Computed values

| Crystal | Symmetry | Functional | Remark | Energy of formation [eV/atom] |
|---|---|---|---|---|
| Ti3TaO | No. 221 | DFT-HSE06 | - | -1.13 |
| LaInTe2 | R3m | DFT-PBEsol | - | -0.97 |
| VCo3Zn2 | No. 123 | DFT-HSE06 | - | 0.21 |
| C15 Laves phase TaV2 | - | DFT (LDA) | - | -0.10 |
| WRu3Ge4 | No. 146 | mBEEF | - | -0.21 |
| Nb5Mo3 | No. 25 | DFT-HSE06 | - | -0.09 |
| LaGeAl3 | No. 107 | DFT (LDA) | - | -0.41 |
| MgLaCu | No. 129 | MS0 | - | -0.13 |
| LaNiAl3 | I4mm | DFT-HSE06 | doubtful: it includes the strain energy of another functional's geometry | -0.62 |
| L10 TiGa | P4/mmm | DFT-HSE06 | - | -0.53 |
| Mg2SeTe | I-42d | PET-OMat-S (machine-learned potential) | - | -1.06 |
| MgSnN2 | No. 141 | SG4 | - | -0.36 |
| WTlOI4 | No. 12 | DFT-HSE06 | doubtful: it includes the strain energy of another functional's geometry | -0.70 |
| Ni2AgGe | No. 123 | DFT-HSE06 | doubtful: it relaxed to a cell whose proportions differ from the given one's by over 8% | 0.05 |
| Hf2Ti2Se5S3 | No. 1 | SevenNet-l3i5 (machine-learned potential) | doubtful: it includes the strain energy of another functional's geometry | -1.29 |
| ordered GaP0.8As0.2 | No. 119 | AM05 | doubtful: it includes the strain energy of another functional's geometry | -0.39 |
| Mg5STe4 | Imm2 | DFT-HSE06 | doubtful: it includes the strain energy of another functional's geometry | -1.11 |
| Hf4NiSi | No. 97 | MACE-MPA-0 (machine-learned potential) | - | -0.53 |
| V2Co3 | I4/mmm | DFT-PBEsol | - | -0.12 |
| In2Al2N3As | No. 8 | DFT-PBEsol | - | -0.37 |
| ZrCuGe2 | No. 129 | DFT-HSE06 | - | -0.54 |
| CoNi2Cu | No. 123 | SCAN | doubtful: it includes the strain energy of another functional's geometry | 0.01 |
| SrAuLiSi2 | No. 119 | PET-OMAD-S (machine-learned potential) | - | -0.55 |
| Sr3La4O9 | No. 146 | SevenNet-0 (machine-learned potential) | - | -3.13 |